Calculated properties

1. ZrGe3Si2N8 (#6): DFT-PBE ρ 4.432 g/cm³, average nearest-neighbor distance ⟨dNN⟩ 1.816 angstrom, length of lattice vector a 8.115 angstrom, cell length b 3.100 angstrom, lattice constant c 8.129 angstrom, angle between the a and c axes of the conventional cell 119.0 deg